wurtzite Al0.83Sc0.17N with 16.7% Lu on the cation sublattice (stress-free, one quasi-random Al32Sc8Lu8N48 cell) was studied in r²SCAN (remark: the same calculation in r2SCAN+rVV10 missed its lab check), where its optical permittivity perpendicular to c equals 4.98 and its optical permittivity along c equals 5.17. wurtzite GaN with 8.33% Lu on the cation sublattice ((0001) film at -2% biaxial strain, one quasi-random Ga44Lu4N48 cell) was studied in r²SCAN+rVV10 (remark: this method missed its lab check), where its optical permittivity perpendicular to c equals 5.41 and its optical permittivity along c equals 5.70. wurtzite GaN doped with Sc (16.7% of all cation sites), with the dopants restricted to alternating c-planes (stress-free, Ga40Sc8N48 cell) was studied in HSE (remark: the same calculation in r2SCAN+rVV10 missed its lab check), where its optical permittivity perpendicular to c equals 5.27 and its optical permittivity along c equals 5.35. Within r²SCAN, Ca/Ti co-substituted wurtzite GaN with cation-site fractions of 16.7% Ca and 16.7% Ti ((0001) film at +2% biaxial strain, one quasi-random Ga32Ca8Ti8N48 cell) (remark: the same calculation in r2SCAN+rVV10 missed its lab check) is found to have an optical permittivity perpendicular to c of 6.12 and an optical permittivity along c of 6.18. wurtzite Al0.75Sc0.25N with Si on 6.25% of the cation sites and compensating vacancies on 2.08% of the cation sites ((0001) film at +1% biaxial strain, one quasi-random Al32Sc12Si3N48 cell) was studied in LDA (remark: the same calculation in r2SCAN+rVV10 missed its lab check), where its optical permittivity perpendicular to c equals 5.18 and its optical permittivity along c equals 5.46. Within r²SCAN+rVV10, wurtzite AlN with Dy on 33.3% of the cation sites (stress-free, one quasi-random Al32Dy16N48 cell) (remark: this method missed its lab check) is found to have an optical permittivity perpendicular to c of 5.27 and an optical permittivity along c of 5.35. wurtzite-structure ZnO ((0001) film at -1% biaxial strain) was studied in r²SCAN+rVV10 (remark: this method missed its lab check), where its optical permittivity perpendicular to c equals 4.37 and its optical permittivity along c equals 4.49. wurtzite AlN with Be on 16.7% of the cation sites and Ge on 16.7% of the cation sites (stress-free, one quasi-random Al32Be8Ge8N48 cell) was studied in GGA-PBEsol (remark: the same calculation in r2SCAN+rVV10 missed its lab check), where its optical permittivity perpendicular to c equals 4.87 and its optical permittivity along c equals 5.11. wurtzite AlN with 16.7% La on the cation sublattice ((0001) film at +3% biaxial strain, one quasi-random Al40La8N48 cell) was studied in LDA (remark: the same calculation in r2SCAN+rVV10 missed its lab check), where its optical permittivity perpendicular to c equals 5.60 and its optical permittivity along c equals 5.68. Within LDA, wurtzite GaN with 8.33% La on the cation sublattice ((0001) film at -1% biaxial strain, one quasi-random Ga44La4N48 cell) (remark: the same calculation in r2SCAN+rVV10 missed its lab check) is found to have an optical permittivity perpendicular to c of 6.11 and an optical permittivity along c of 6.33. Within r²SCAN, wurtzite AlN with Mg on 16.7% of the cation sites and Hf on 16.7% of the cation sites ((0001) film at -1% biaxial strain, one quasi-random Al32Mg8Hf8N48 cell) (remark: the same calculation in r2SCAN+rVV10 missed its lab check) is found to have an optical permittivity perpendicular to c of 4.73 and an optical permittivity along c of 4.98. Within LDA, Ca/Zr co-substituted wurtzite AlN with cation-site fractions of 8.33% Ca and 8.33% Zr ((0001) film at -3% biaxial strain, one quasi-random Al40Ca4Zr4N48 cell) (remark: the same calculation in r2SCAN+rVV10 missed its lab check) is found to have an optical permittivity perpendicular to c of 5.04 and an optical permittivity along c of 5.31.